Simulation summary

At the B3LYP-D4/C-PCM with 12 explicit outer waters level, aqueous-phase [CeF₃(OH)(H₂O)₂]− (trigonal prismatic, doublet) shows a mean bond length from Ce to F of 2.293 Å, a mean bond length from Ce to hydroxide of 2.380 Å, a mean bond length from Ce to water of 2.716 Å, a number of hydrogen bonds donated to the outer waters of 5 and a number of hydrogen bonds accepted from the outer waters of 7.